Crystal & System & Method & Mean Te-Te bond length [Å] & Average tellurium–carbon bond length [Å] & Smallest intermolecular Te–Te separation [Å] & Smallest intermolecular F–F separation [Å] & Intermolecular d_min(Te···F) [Å] \\
\hline
solid C2F6Te2 (SMILES FC(F)(F)[Te][Te]C(F)(F)F) & molecular crystal, space group P21/c, Z = 4 in the primitive cell & rev-vdW-DF2 & 2.705 & 2.228 & 3.75 & 2.80 & 3.52 \\